Computed values

negatively charged NV center in diamond at a strain of (−0.3%, −0.3%, 0%) by PBE → radiative lifetime 28.1 ns
tetragonal LuOCl (No. 129) by r²SCAN → density 7.67 g/cm³, energy above competing phases 70 meV/atom, cohesive energy 6.14 eV/atom